{"compound": "Ru2ZrAl", "space_group": "P4/mmm", "method": "r2SCAN", "L* value": 74, "CIELAB red-green coordinate a*": 0.00, "CIELAB yellow-blue coordinate b*": -5, "colour coordinate C* (CIELAB)": 5}